Crystal & Space group & Case & Theory & Average lateral strain [%] \\
\hline
Hg3CdBe3S7 & R3m & -1% strain applied along the [0001] axis & DFT-r2SCAN & 0.391 \\
SnZnRb2Te4 & I-42m & -1% strain applied along the [001] axis & DFT-HSE06 & 0.166 \\
Al9NiRu2Ti4 & P4mm & +2% strain applied along the [001] axis & DFT-r2SCAN & -0.674 \\
ZnNi2IrSc4 & R-3m & -1.5% strain applied along the [1-100] axis & DFT-r2SCAN & 0.474 \\
1T-silicon ditelluride & P-3m1 & +3% strain applied along the [11-20] axis & r2SCAN+D3(BJ) & -1.105 \\
Mn3Ge & P6_3/mmc & +2.4% strain applied along the [1-100] axis & DFT-PBEsol & -0.770 \\
δ-GaSe & P63mc & -1.2% uniaxial strain along [1-100] & HSE06+D3 & 0.271 \\
In2Ni3Se2 & R-3m & -1% strain applied along the [1-100] axis & DFT-PBEsol & 0.343 \\
AlInScN3 & P3m1 & +2.4% strain applied along the [0001] axis & DFT-r2SCAN & -0.728 \\
Au4AgBa2Sb3 & P-4m2 & +0.75% strain applied along the [110] axis & DFT-r2SCAN & -0.283 \\
InSc2S & R-3m & +1.5% strain applied along the [1-100] axis & DFT-r2SCAN & -0.418 \\
γ-Ta2Ba4O9 & P6_3/m & +2.4% strain applied along the [1-100] axis & DFT-r2SCAN & -0.872 \\